Q: What does r2SCAN give for HfCo2Sn2 (Pmmn)?
A: The resistivity times mean free path along worst axis is 116 ×10⁻¹⁶ Ω m² and the spin polarisation of current is 3 %.

Q: What does r2SCAN give for La8Co3Zn2 (P2/m)?
A: The resistivity times mean free path along worst axis is 44.5 ×10⁻¹⁶ Ω m².

Task: estimate the r2SCAN result for Ba3AmTa2O9 (P-3m1).
Answer: resistivity times mean free path along worst axis 168 ×10⁻¹⁶ Ω m² and spin polarisation of current 100 %

Q: What does r2SCAN give for Mn5Al (Cmmm)?
A: The resistivity times mean free path along worst axis is 14.8 ×10⁻¹⁶ Ω m² and the spin polarisation of current is 4 %.